{"formula": "LaRhCu", "sg": "P-6m2, hexagonal", "xc": "r2SCAN", "400–700 nm absorption cross section per volume of a sphere in water in the small-particle limit [μm²/μm³]": 13, "700–1350 nm absorption cross section per volume of a sphere in water in the small-particle limit [μm²/μm³]": 4.2}
{"formula": "V₅CrRu₂", "sg": "I4/mmm, tetragonal", "xc": "r2SCAN", "d ln μ/d ln V of the magnetic moment μ": 10.3, "bulk modulus under hydrostatic loading [GPa]": 214}